{"compound": "Ba2 F6 Ni1", "space_group": "P-3m1, #164", "method": "HSE", "calculated band gap Eg [eV]": 6.46}
{"compound": "Al1 Co2 Cu5", "space_group": "R-3m, #166", "system": "uniaxially strained by +1.5% along [0001]", "method": "PBEsol+DMFT", "largest long-lived d-shell local moment in the paramagnetic state [μ_B]": 0.972, "largest equal-time local magnetic moment of any d shell [μ_B]": 1.650, "quasiparticle mass renormalisation": 2.581}